Calculations on MgO in P63/mmc, #194 with PBEsol yield a relative energy vs. the P42/mnm polymorph of 416.5 meV atom⁻¹.

Calculations on Ta in Fm-3m, #225 with PBE (remark: doubtful: it includes the strain energy of another functional's geometry) yield a relative energy vs. the P42/mnm polymorph of 242.6 meV atom⁻¹.

With LDA, we obtain for ZnO a relative energy vs. the P42/mnm polymorph of -56.07 meV atom⁻¹.